First-principles data

When CaPtPb2O6 (Cmmm) is calculated with DFT (PBEsol), the volume is 14.1 Å³/atom.